Computed values

ceria (CeO2) (Fm-3m), Ce-site Au / DD-RSH-CAM / nearest-neighbour Au–O distance, charge state +1 2.05 angstrom / displacement of Au from the lattice site in charge state +1 0.00 angstrom / nearest-neighbour Au–O distance, charge state -1 1.97 angstrom / displacement of Au from the lattice site in charge state -1 1.17 angstrom / nearest-neighbour Au–O distance, charge state -3 2.58 angstrom / displacement of Au from the lattice site in charge state -3 0.01 angstrom